Computed values

SrMgIn2Al (I-4m2), neutral Al vacancy defect (VAl), 25-atom cell, from the pure elements; PET-OMat-S (machine-learned potential); E_form: 1.0 eV
PdF5 (C2/c), neutral F self-interstitial (F_i), 36-atom cell, Pd-rich; HSE06+D3(BJ) (remark: doubtful: it includes the strain energy of another functional's geometry); E_form: 1.3 eV